HfRh (Pm-3m) by DFT (r2SCAN) => B_0 189 GPa
Sr2Pd2Si (C2/c) by r²SCAN+rVV10 => B_0 59 GPa
Al2CaSe2S2 (#70) by DFT (r2SCAN) => B_0 43 GPa
intermetallic Ba2PtGa (#38) by r²SCAN+rVV10 => B_0 35 GPa
thallium telluride Tl2Te3 (#15) by r²SCAN+rVV10 => B_0 26 GPa
Ni6Zn5Al (C2/m) by DFT (r2SCAN) => B_0 171 GPa
Al2Ca3Ge3O12 garnet by DFT (r2SCAN) => B_0 155 GPa
Zr4CN3 (#166) by DFT (PBEsol) => B_0 260 GPa
neodymium magnesium selenide Nd2MgSe4 (#227) by r²SCAN+rVV10 => B_0 54 GPa
intermetallic La2Pt7In12 (#174) by DFT (r2SCAN) => B_0 106 GPa
gallium aluminum nitride GaAl2N3 (#36) by r²SCAN+rVV10 => B_0 209 GPa
Na2GeTeO6 (#163) by DFT (r2SCAN) => B_0 94 GPa